Calculated properties

Compound; Symmetry; Case; Functional; Remark; Highest Γ-point phonon frequency [cm-1]
Rb2TlInBr4; P2/m; at the lattice parameters of K2TlInBr4; GGA-PBEsol; without LO-TO splitting; 103